First-principles data

When BaClBr [P4/nmm] is calculated with SCAN (remark: doubtful: it includes the strain energy of another functional's geometry), the enthalpy of formation is -2.80 eV per atom.